| Formula | Symmetry | System | Functional | Result |
|---|---|---|---|---|
| BaN2O2Si2 | No. 14 | - | r2SCAN | shear modulus 56 GPa; elastic modulus (E) 133 GPa |
| (11-22) Cu3Ge4Ni9P2 surface | No. 189 | spin polarization neglected | r2SCAN | surface energy σ 1.05 J m⁻² |
| Zr12Al3N4 | Pmm2 | - | r2SCAN | mean atomic volume 18.0 Å^3/atom |
| Be3N4Ta2 | No. 194 | - | HSE06 | calculated minimum direct energy gap 1.93 eV; calculated energy gap including spin-orbit interaction 1.61 eV |